Computed values

a-InGaZnO4 obtained at a quenching rate of 270 K ps⁻¹, O atom (neighbours Ga at 1.88 Å (which has 3 O), Zn at 2.05 Å (5 O), Zn at 2.10 Å (4 O), In at 2.17 Å (6 O); 2.9 Å from the defect) at an O vacancy (charge +1; the missing O was bonded to 1 In, 1 Ga and 2 Zn; nearest metals Ga at 1.6 Å, Zn at 2.1 Å, In at 2.3 Å, Zn at 2.7 Å and Ga at 3.4 Å) / r2SCAN (remark: a learned potential made the glass; the structure isn't a minimum in HSE06; this form is never the stable one in HSE06) / local s spin magnetization inside the PAW sphere 0.004 electrons / atomic p spin population (PAW sphere) 0.062 electrons